Simulation summary

When a Br atom (bonded to Si of the surface; one of 2 alike) of reacted Br2 (split into 2 × Br (on Si)) on clean NiSi(010) (Pnma setting, b the shortest axis) (areal coverage of 0.89 per square nanometer) is calculated with PBEsol ΔSCF on r2SCAN+rVV10 geometries (remark: not checked against measurements; the thin slab distorts; the surface is metastable, as it has a lower form; other products may be lower), the Br 3d5/2 XPS chemical shift referenced to Br bonded to Br in gas-phase Br2, with the work function of the surface without adsorbate added is -3.91 eV.